Calculated properties

| compound | symmetry | case | theory | remark | result |
|---|---|---|---|---|---|
| one scandium atom replacing a host atom in the outermost atomic plane of the stepped (10-15) face of ruthenium | - | - | rev-vdW-DF2 | this method missed its lab check on pure metals | substitution energy (Sc taken from solid Sc, Ru returned to solid Ru) -2.18 eV; segregation energy (from the like site 3.9 Å deep, negative if this site is favored) -1.63 eV |
| calcium and tantalum co-doped HfO₂, monoclinic P21/c polymorph, 3.12% and 6.25% of cation sites respectively | - | relaxed lattice parameters and positions (zero stress), one Hf₂₉Ta₂CaO₆₄ SQS, no configurational averaging | r²SCAN+rVV10 | - | effective coordination number of Ta 6.7; mean bond length of Ta 2.046 Å; effective coordination number of Hf 6.7; mean bond length of Hf 2.125 Å; effective coordination number of Ca 6.8; mean bond length of Ca 2.282 Å |
| niobium mononitride | P-6m2, no. 187 | F interstitial (Fᵢ), in equilibrium with HF and H₂ at 1 bar each, compound phases excluded | r²SCAN+rVV10 on rescaled r²SCAN geometries | not checked against measurements | log10 of the solubility in F atoms per host atom (100 °C) -47.9; log10 of the solubility in F atoms per host atom (400 °C) -29.0; log10 of the solubility in F atoms per host atom (800 °C) -20.2 |
| protolysis reaction Ti(CH₃)Cl₃(g) + (CH₃)₃CNH₂(g) → Ti((CH₃)₃CNH)(CH₃)Cl₂(g) + HCl(g) | - | - | transition-state theory with Eckart tunneling on ωB97M-V//ωB97X-D3(BJ) | this method missed its lab check on rates | log10 of the rate constant in cm³ molecule⁻¹ s⁻¹ (100 °C, high-pressure limit) -23.3; log10 of the rate constant in cm³ molecule⁻¹ s⁻¹ (200 °C, high-pressure limit) -21.6; log10 of the rate constant in cm³ molecule⁻¹ s⁻¹ (300 °C, high-pressure limit) -20.5; log10 of the rate constant in cm³ molecule⁻¹ s⁻¹ (400 °C, high-pressure limit) -19.7 |
| amorphous In-Ga oxide (In:Ga = 2:1) | - | O atom (bonded to 3 In and 1 Ga; 3.77 Å from the defect) at an O vacancy with one H 4.1 Å away (charge -1; as H on metal; the missing O was bonded to 1 In and 2 Ga; the metals nearest to the vacant site are In at 1.6 Å, In at 1.6 Å, In at 2.9 Å, In at 3.2 Å and Ga at 3.5 Å) | HSE06 on r²SCAN geometries | such values missed their lab check; a learned potential made the glass; metals trap two of the electrons, and in HSE06 such forms are almost never as stable as charge +1 | quadrupole coupling C_Q of ¹⁷O 3.72 MHz |
| β-Si3N4(0001) with 6.0 NH2 and 6.0 NH per nm² | - | C atom (in a molecule with no bond to the surface; bonded to 2 O and C) of intact adsorbed tBuCOOH, coverage 0.67 per nm² | r²SCAN on r²SCAN+rVV10 geometries | - | Bader charge of C (ground state) 1.62 e |
| bare α-Al2O3(0001) | - | band of the symmetric Si-C stretch of CH3 bonded to Si (mixed with the Al-O stretch of O bonded to three Al and Si; one mode per cell) at the reacting site after the step SiMe3Cl → SiMe3* + Cl*, 1.4 nm² cell | GGA-PBEsol | other bonds also changed, which the equation doesn't show; the product may have lower forms | mean length of the stretching bonds 1.891 Å |
| α-cristobalite SiO₂(101) surface with 4.9 single silanol groups/nm² | - | reaction O-SiH3* + H2Se → O-SiH2(SeH)* + H2 (co-reactant's ligand exchange; following O-H* + SiH3(NiPr2) → O-SiH3* + HNiPr2; the grafted Si is bonded to one O of the surface), computational cell spanning 1.63 nm^2 | r²SCAN+rVV10 | - | calculated gap of the thin slab with its surface states (before the step) 6.59 eV; calculated gap of the thin slab with its surface states (at the transition state) 4.44 eV; calculated gap of the thin slab with its surface states (after the step, with any gaseous product gone) 5.30 eV |